{"formula": "α-aluminum fluoride", "case": "Ta_Al", "xc": "r2SCAN with HSE06 band edges", "remark": "spin-orbit coupling matters here, and is left out; less sure for a partly filled d or f shell; an unsure finite-size correction; the host's gap may be too narrow", "trap level E_t − E_v (+2/+1) [eV]": 4.74, "trap depth E_c − E_t (+2/+1) [eV]": 5.78, "trap level E_t − E_v (-1/-2) [eV]": 10.13, "trap depth E_c − E_t (-1/-2) [eV]": 0.38}
{"formula": "C", "sg": "Fd-3m", "case": "in uniaxial strain normal to (100), lateral lattice held", "xc": "r2SCAN meta-GGA", "minimum eigenvalue of the acoustic tensor at 21% tensile strain [GPa]": 173.2, "minimum eigenvalue of the acoustic tensor at 30% tensile strain [GPa]": 26.2}
{"formula": "amorphous HfO2 with 6.7 OH per nm²", "case": "reaction O-H* + Hf(NMe2)4 → O-Hf(NMe2)3* + HNMe2 (Hf(NMe2)4 = tetrakis(dimethylamido)hafnium) at a full inhibitor layer of trichloro(propyl)silane (bound by Si(nPr)Cl3 + H* → SiC3H7Cl2* + HCl; 2.5 per nm²), 1.19 nm² cell", "xc": "HSE06-D3(BJ)//r2SCAN+rVV10", "remark": "not checked against measurements; a surface atom is drawn up, over an unknown barrier; one patch of a glass that a learned potential made; other bonds change too; the separated products may be too high", "ΔE_rxn (separated reactants → separated products) [eV]": -1.47}
{"formula": "PtHg2", "sg": "P4/mmm", "xc": "r2SCAN + Boltzmann transport with electron-phonon scattering", "remark": "this method missed its lab check on Hall coefficients for a constant mean free path; the lattice has imaginary phonons at 295 K in one or more functionals", "295 K ordinary Hall coeff. (low field, B along a, − for electrons, + for holes) [×10⁻¹⁰ m³/C]": -1.11, "low-field ordinary R_H (295 K, H ∥ c) [×10⁻¹⁰ m³/C]": 0.375, "direction-averaged ordinary low-field Hall coefficient R_H at 295 K (negative for electrons) [×10⁻¹⁰ m³/C]": -0.613, "μ_Hall (295 K, e-ph scattering only, from direction-averaged quantities) [cm2/V·s]": 6.4}
{"formula": "gaseous AsH2(OH)", "case": "name: hydroxyarsine", "xc": "ωB97X-D3(BJ)", "ZPE [eV]": 0.809, "minimum harmonic frequency ω_min [cm-1]": 358, "maximum harmonic wavenumber ν̃_max [cm-1]": 3887}
{"formula": "amorphous InGaZnO_x (In/Ga/Zn molar ratio 2/3/1)", "case": "12 Zn atoms, melt-quench model no. 1, without defects", "xc": "LAK on r2SCAN geometries", "remark": "such values missed their lab check; a learned potential made the glass", "avg. ⁶⁷Zn QCC magnitude (C_Q, all sites) [MHz]": 21.9, "mean absolute value of C_Q (e²qQ/h) for ⁶⁷Zn in the 5 ZnO4 polyhedra [MHz]": 25.8, "mean absolute value of C_Q (e²qQ/h) for ⁶⁷Zn in the 6 ZnO5 polyhedra [MHz]": 18.6}
{"formula": "BF3 adsorbed on bare Co(0001)", "case": "coverage 1.19 per nm², intact", "xc": "rev-vdW-DF2", "remark": "the same calculation in r2SCAN+rVV10 missed its lab check", "ΔE_ads (negative means binding) [eV]": -0.19}
{"formula": "gallium phosphide (GaP)", "case": "As_Ga, neutral charge state, defect density 1×10²⁰ cm⁻³", "xc": "r2SCAN + T-matrix and Boltzmann transport", "remark": "this method missed its lab check", "lattice contribution to thermal conductivity at 300 K including boundary scattering with L_b = 20 nm [W/m·K]": 5.77, "lattice contribution to thermal conductivity at 300 K including boundary scattering with L_b = 100 nm [W/m·K]": 10.9, "lattice contribution to thermal conductivity at 300 K including boundary scattering with L_b = 1000 nm [W/m·K]": 16.5}
{"formula": "cyclo[C(CHC)CCHCHCCH(O)]* → CCHCHCC(CHC)CHO* on Ru(10-15)", "xc": "r2SCAN+rVV10//rev-vdW-DF2", "remark": "not checked against measurements", "reaction energy relative to isolated adsorbed species, without coadsorbate interactions [eV]": -0.66}
{"formula": "Al0.25Ga0.75N grown pseudomorphically on GaN(0001)", "case": "Ga atom (bonded to 4 N at 1.89 to 2.34 Å and 1 H at 1.94 Å; bonded to the added H; 3.4 Å into the Al0.25Ga0.75N from the interface at the Ga face (0001) of GaN) at interstitial H (charge +1; 5.4 Å into the Al0.25Ga0.75N from the interface at the Ga face (0001) of GaN) in a stack", "xc": "HSE06 ΔSCF", "remark": "atoms' shifts narrowly missed their lab check; one small model of the interface; the alloy is an ordered stand-in; includes this model's interface dipole", "Ga 2p core-level shift relative to the mean binding energy inside defect-free GaN [eV]": 1.25}
{"formula": "A15 Mo3Os", "sg": "Pm-3n", "case": "r2SCAN lattice parameters and atomic positions", "xc": "r2SCAN + Boltzmann transport with a constant mean free path", "remark": "not checked against measurements", "three-axis-averaged transverse orbital Δρ/ρ(0) at Bℓ = 100 T nm (ℓ the mean free path) [%]": 3.7, "three-axis-averaged transverse orbital Δρ/ρ(0) at Bℓ = 1000 T nm (ℓ the mean free path) [%]": 79, "orbital magnetoresistance with field parallel to current (average of three axes, B times mean free path = 100 T nm) [%]": 1.4, "orbital magnetoresistance with field parallel to current (average of three axes, B times mean free path = 1000 T nm) [%]": 20}
{"formula": "3C-silicon carbide", "case": "vanadium replacing Si, q = +1, defect density 1×10²⁰ cm⁻³, without phonon-carrier scattering", "xc": "r2SCAN + T-matrix and Boltzmann transport", "remark": "this method missed its lab check on dopants that give free carriers; the defect's scattering is probably a little low", "⟨τ_ph-def⁻¹⟩ at 2 THz [ns⁻¹]": 0.15, "⟨τ_ph-def⁻¹⟩ at 3 THz [ns⁻¹]": 0.85, "⟨τ_ph-def⁻¹⟩ at 4 THz [ns⁻¹]": 3.1, "⟨τ_ph-def⁻¹⟩ at 6 THz [ns⁻¹]": 35, "⟨τ_ph-def⁻¹⟩ at 8 THz [ns⁻¹]": 140, "⟨τ_ph-def⁻¹⟩ at 12 THz [ns⁻¹]": 61}
{"formula": "BHCl2* → BHCl* + Cl* on Ni(111)", "xc": "harmonic transition-state theory on optB88-vdW//rev-vdW-DF2", "remark": "the same calculation in rev-vdW-DF2 missed its lab check on barriers", "200 °C forward rate constant, log10(k/s⁻¹)": 11.7, "300 °C forward rate constant, log10(k/s⁻¹)": 11.9, "400 °C forward rate constant, log10(k/s⁻¹)": 12.0, "log10 of the backward rate constant in site⁻¹ s⁻¹ at 300 °C and unit coverages": 5.7, "log10 of the fraction of gas-phase collisions with the surface that lead to reaction at 300 °C": 0.0}
{"formula": "amorphous SiO2 with 4.1 OH/nm²", "case": "tetrakis(tert-butoxo)hafnium adsorbed on a full inhibitor layer of trimethoxy(propyl)silane (bound by Si(nPr)(OMe)3 + H* → SiC5H13O2* + CH4O; 2.8 per nm²), less one molecule per cell,, lateral cell area: 1.45 nm²", "xc": "r2SCAN+rVV10", "remark": "crowded by its periodic images; one patch of a glass that a learned potential made; the slab has a lower form", "d_min(H_molecule–O_inhibitor) [angstrom]": 2.50, "height of the precursor's Hf relative to the undisturbed layer's topmost non-H atom [angstrom]": 1.6, "net QTAIM (Bader) charge of the adsorbed species [e]": 0.01}
{"formula": "the gas-phase dissociation CH2SiMe3 → CH3Si(CH2)CH3 + CH3", "case": "parent molecule: trimethylsilylmethyl radical", "xc": "r2SCAN-D4//ωB97X-D3(BJ)", "remark": "not checked against measurements", "dissociation energy at 0 K [eV]": 2.28}
{"formula": "amorphous InGaZnO_x (In/Ga/Zn molar ratio 1/1/4)", "case": "Zn atom (bonded to 4 O; 2.79 Å from the defect) at interstitial H (charge -1; as H on metal; nearest metals Zn at 1.6 Å, Zn at 1.9 Å, Zn at 2.6 Å, Zn at 2.8 Å and Zn at 2.9 Å)", "xc": "HSE06 on r2SCAN geometries", "remark": "such values missed their lab check; a learned potential made the glass; usually not the lowest form at this charge; includes a lasting rearrangement of the glass; the sign means little, as η is near 1", "⁶⁷Zn quadrupole coupling C_Q (eQV_zz/h) [MHz]": -14.3}
{"formula": "a-Si3N4 with 4.3 NH2/nm² and 4.3 NH/nm²", "case": "surface N atom (bonded to H and 2 Si, and to Si of the adsorbate; 1.0 Å below the adsorbate-free surface's top heavy atom) beside intact adsorbed SiH2I2, surface concentration Γ = 0.86 nm⁻²", "xc": "r2SCAN on r2SCAN+rVV10 geometries", "remark": "one small patch, and a learned potential made the glass; the surface is metastable, as it has a lower form; partly dissociated, with a bond stretched by over 18%", "N Bader charge (ground state) [e]": -2.04, "atoms-in-molecules (AIM) charge on N with the core vacancy present and its charge counted [e]": -1.64}
{"formula": "rutile TiO2", "case": "(111) film strained 50% of the way to the lattice of RuO2, space group C2/m, the ideal rutile cell's axes a ≤ b, single domain at 0 K and fixed strain", "xc": "DFT-LDA", "remark": "the same calculation in r2SCAN+rVV10 missed its lab check; its symmetry isn't settled; undoped rutile TiO2 comes out much too soft", "smallest principal component of the static permittivity tensor": 109, "median eigenvalue of the static permittivity tensor ε_s": 298, "largest eigenvalue of the static dielectric tensor": 399}
{"formula": "silicon carbodiimide nitride (Si2CN4)", "sg": "Aea2", "case": "H_N, Wyckoff 8b site, 1-fold coordinated by C, mean neighbour distance 1.21 Å", "xc": "r2SCAN with HSE06 band edges", "remark": "a further charge may be stable", "q_max (stable charge states) [e]": 2}
{"formula": "bond-breaking step CH3CH2OH* → CH2CH2OH* + H* on fluorine-precovered molybdenum (110), 10.7 F nm⁻²", "case": "simulation cell of 1.12 nm² in the surface plane", "xc": "RPBE//rev-vdW-DF2", "remark": "the layer has a lower arrangement that the search missed; the layer rearranges into a higher form than its reference, and a lower one may exist; any barrier to entering the layer is left out", "transition-state energy referenced to the vapor-phase reactant [eV]": 0.87}
{"formula": "dehydrogenation of NH3* to NH2* by adsorbed N,N'-dimethylacetamidinate to form the adsorbed amidine on Cu(111)", "case": "HMe-amd: N,N'-dimethylacetamidine, Me-amd: N,N'-dimethylacetamidinate", "xc": "harmonic transition-state theory on r2SCAN+rVV10//rev-vdW-DF2", "remark": "the same calculation in rev-vdW-DF2 missed its lab check on barriers", "common logarithm of the rate constant of the forward reaction in s⁻¹ per site, at 200 °C and unit coverages": 3.5, "common logarithm of the rate constant of the forward reaction in s⁻¹ per site, at 300 °C and unit coverages": 4.8, "common logarithm of the rate constant of the forward reaction in s⁻¹ per site, at 400 °C and unit coverages": 5.7, "log10 of the backward rate constant in site⁻¹ s⁻¹ at 300 °C and unit coverages": 10.4}
{"formula": "the reaction MoO(NH2)Cl3* → MoO(HCl)(NH)Cl2* on Mo/N-terminated β-Mo2N(001)", "xc": "r2SCAN+rVV10//rev-vdW-DF2", "remark": "the same calculation in rev-vdW-DF2 missed its lab check; only an estimate, as no saddle converged", "transition-state energy relative to the adsorbed reactant [eV]": 1.56}
{"formula": "amorphous InGaZnO_x (In/Ga/Zn molar ratio 4/1/1)", "case": "O atom (bonded to 2 In, 1 Ga and 1 Zn; 2.70 Å from the defect) at an O vacancy (charge +2; the missing O was bonded to 3 In and 1 Ga; nearest metals In at 2.2 Å, In at 2.3 Å, In at 2.4 Å, Ga at 2.4 Å and In at 3.1 Å)", "xc": "HSE06 on r2SCAN geometries", "remark": "such values missed their lab check; a learned potential made the glass", "¹⁷O C_Q [MHz]": -2.47}
{"formula": "a free-standing (010) film of 6 cation layers cut from monoclinic (P21/c) Hf0.5Zr0.5O2", "case": "Hf and Zr in alternate planes, at +3% biaxial strain, bare", "xc": "r2SCAN+rVV10", "remark": "not checked against measurements", "mean bond distance from O to its 2 nearest-neighbor cations at the surface where the vacuum level is lower [angstrom]": 2.00, "average Bader charge of 2-fold cation-coordinated oxygen at the lower-vacuum-level surface [e]": -1.24, "mean bond distance from O to its 4 nearest-neighbor cations at the surface where the vacuum level is lower [angstrom]": 2.28, "average Bader charge of 4-fold cation-coordinated oxygen at the lower-vacuum-level surface [e]": -1.38}